Simulation summary

Ag4Al7 (P1, triclinic) / r2SCAN meta-GGA / lattice constant a: 3.976 Å / lattice constant b: 6.561 Å / lattice constant c: 7.400 Å
Ti2WGe2 (P4/mbm), Zr substituting for Ti, 1 in 12 / r2SCAN meta-GGA / lattice constant a: 6.651 Å / lattice constant c: 3.546 Å / mean distance from the doped site to its 6 nearest neighbours: 2.716 Å / change in volume per atom: 1.367 %
HfSiW (Pnma, orthorhombic), Sc_Hf defect, 1 in 8 / r2SCAN meta-GGA / lattice constant a: 6.916 Å / lattice constant b: 3.497 Å / lattice constant c: 8.162 Å / mean distance from the doped site to its 9 nearest neighbours: 2.883 Å / change in volume per atom: 0.199 %
Bi3GaO6 (P21/c, monoclinic) / GGA-PBEsol / lattice constant a: 5.512 Å / lattice constant b: 6.165 Å / lattice constant c: 9.726 Å
AlCo2Ni (P4/mmm, tetragonal), Sn_Al defect, 1 in 8 / GGA-PBEsol / lattice constant a: 3.476 Å / lattice constant c: 3.696 Å / mean distance from the doped site to its 12 nearest neighbours: 2.572 Å / change in volume per atom: 1.745 %
Co2AlGe2 (P-3m1) / r2SCAN meta-GGA / lattice constant a: 4.016 Å / lattice constant c: 4.724 Å / density: 7.300 g/cm³ / mean distance to the nearest neighbour: 2.375 Å / shortest distance between two atoms: 2.360 Å
Cs2ZrO3 (cesium zirconate) (Cmcm, orthorhombic), Ti_Zr defect, 1 in 6 / r2SCAN meta-GGA / lattice constant a: 11.31 Å / lattice constant b: 7.723 Å / lattice constant c: 5.888 Å / mean distance from the doped site to its 5 nearest neighbours: 1.937 Å / change in volume per atom: -1.488 %
Sr5Ag2In (Fmmm), La substituting for Sr (9-fold site), 1 in 20 / r2SCAN meta-GGA / lattice constant a: 12.12 Å / lattice constant b: 12.12 Å / lattice constant c: 15.89 Å / mean distance from the doped site to its 9 nearest neighbours: 3.627 Å / change in volume per atom: -0.684 %
CdSeTe7Zn7 (P1, triclinic) / r2SCAN meta-GGA / lattice constant a: 4.309 Å / lattice constant b: 8.319 Å / lattice constant c: 13.43 Å
CoGe2ScZr (C2/m, monoclinic) / r2SCAN meta-GGA / lattice constant a: 10.02 Å / lattice constant b: 3.966 Å / lattice constant c: 9.562 Å / β of the conventional cell: 118.4 °
ScTe (scandium monotelluride) (P63/mmc, hexagonal), Mn_Sc defect, 1 in 16 / r2SCAN meta-GGA / lattice constant a: 4.129 Å / lattice constant c: 13.75 Å / mean distance from the doped site to its 6 nearest neighbours: 2.913 Å / change in volume per atom: -0.100 %
ordered CdS0.5Se0.5 (P3m1, trigonal) / r2SCAN meta-GGA / lattice constant a: 4.254 Å / lattice constant c: 13.87 Å
AlCuPd2 (I4/mmm, tetragonal) / r2SCAN meta-GGA / lattice constant a: 4.028 Å / lattice constant c: 6.693 Å / density: 9.279 g/cm³ / mean distance to the nearest neighbour: 2.618 Å / shortest distance between two atoms: 2.618 Å
In3ScZr2 (Cmmm, orthorhombic) / r2SCAN meta-GGA / lattice constant a: 4.460 Å / lattice constant b: 13.41 Å / lattice constant c: 4.408 Å / density: 7.202 g/cm³ / mean distance to the nearest neighbour: 3.135 Å / shortest distance between two atoms: 3.135 Å
hexagonal Sb2Te, Sn_Sb defect (site 1 of 3), 1 in 24 / r2SCAN+D3(BJ) / lattice constant a: 4.288 Å / lattice constant c: 17.89 Å / mean distance from the doped site to its 3 nearest neighbours: 2.926 Å / change in volume per atom: -0.165 %
Mg2Rh (I4/mcm, tetragonal), Cd_Mg defect, 1 in 16 / r2SCAN meta-GGA / lattice constant a: 6.156 Å / lattice constant c: 5.861 Å / mean distance from the doped site to its 4 nearest neighbours: 2.714 Å / change in volume per atom: 0.663 %
AgAs3Ca2Cu4 (C222, orthorhombic) / r2SCAN meta-GGA / lattice constant a: 5.815 Å / lattice constant b: 5.821 Å / lattice constant c: 10.41 Å
Hf2MgNi2, thin (100)-oriented layer, about 7 Å thick (on the ordered crystal's own axes) / GGA-PBEsol / lattice constant a: 3.161 Å / lattice constant b: 7.197 Å / mean distance to the nearest neighbour: 2.551 Å / height between the outermost atoms: 5.678 Å
Al3Co3NbTa (P4mm, tetragonal), Au_Co defect (next to 4 Al, 4 Co and 4 Ta), 1 in 12 / r2SCAN meta-GGA / lattice constant a: 3.904 Å / lattice constant c: 7.511 Å / mean distance from the doped site to its 12 nearest neighbours: 2.788 Å / change in volume per atom: 1.694 %
GeN2Sc3 (P63/mmc, hexagonal) / r2SCAN meta-GGA / lattice constant a: 3.219 Å / lattice constant c: 18.69 Å
Ca5S8Y3 (R-3m, rhombohedral), Hf_Ca defect (site 1 of 3), 1 in 10 / r2SCAN meta-GGA / lattice constant a: 7.841 Å / lattice constant c: 19.50 Å / mean distance from the doped site to its 6 nearest neighbours: 2.670 Å / change in volume per atom: -2.055 %
Ba2Ga5SnSr3 (P-6m2, hexagonal), As_Sn defect, 1 in 4 / r2SCAN meta-GGA / lattice constant a: 5.839 Å / lattice constant c: 10.65 Å / mean distance from the doped site to its 5 nearest neighbours: 3.338 Å / change in volume per atom: -1.140 %
BaPtSn3 (I4mm, tetragonal), As_Sn defect (8-fold site), 1 in 15 / r2SCAN meta-GGA / lattice constant a: 4.927 Å / lattice constant c: 11.04 Å / mean distance from the doped site to its 2 nearest neighbours: 2.573 Å / change in volume per atom: -1.234 %
Al4CuRu3 (P4/mmm, tetragonal), Zn_Al defect, 6.25% Zn / r2SCAN meta-GGA / lattice constant a: 4.192 Å / lattice constant c: 5.994 Å / mean distance from the doped site to its 14 nearest neighbours: 2.751 Å / change in volume per atom: 0.002 %
LaThPt4Si4 (C2/m) / r2SCAN meta-GGA / lattice constant a: 6.006 Å / lattice constant b: 9.916 Å / lattice constant c: 6.089 Å
ordered In0.5Ga0.5Sb (Pm, monoclinic), S_Sb defect (site 5 of 6), 1 in 12 / r2SCAN meta-GGA / lattice constant a: 7.756 Å / lattice constant b: 4.470 Å / lattice constant c: 10.94 Å / mean distance from the doped site to its 4 nearest neighbours: 2.644 Å / change in volume per atom: -1.347 %
Bi2Cs2Lu2S (I4/mmm, tetragonal) / r2SCAN meta-GGA / lattice constant a: 5.171 Å / lattice constant c: 19.84 Å
HfMnRhTi (P4mm, tetragonal) / r2SCAN meta-GGA / lattice constant a: 3.102 Å / lattice constant c: 6.249 Å / density: 10.61 g/cm³ / mean distance to the nearest neighbour: 2.648 Å / shortest distance between two atoms: 2.591 Å
ordered GeS0.25Se0.75 (Pc, monoclinic) / r2SCAN+rVV10 / lattice constant a: 5.885 Å / lattice constant b: 10.86 Å / lattice constant c: 5.882 Å
Cu3Nb4 (Cmmm, orthorhombic) / r2SCAN meta-GGA / lattice constant a: 4.947 Å / lattice constant b: 8.561 Å / lattice constant c: 5.024 Å
CN7Nb3Ti5 (Cm, monoclinic), Mo_Nb defect (site 2 of 2), 1 in 6 / r2SCAN meta-GGA / lattice constant a: 6.064 Å / lattice constant b: 8.633 Å / lattice constant c: 6.120 Å / mean distance from the doped site to its 6 nearest neighbours: 2.193 Å / change in volume per atom: -0.391 %
HfTa3V8 (P3m1, trigonal), Bi_Ta defect (next to 4 Ta and 12 V), 16.7% Bi / r2SCAN meta-GGA / lattice constant a: 5.108 Å / lattice constant c: 8.182 Å / mean distance from the doped site to its 16 nearest neighbours: 3.041 Å / change in volume per atom: 1.473 %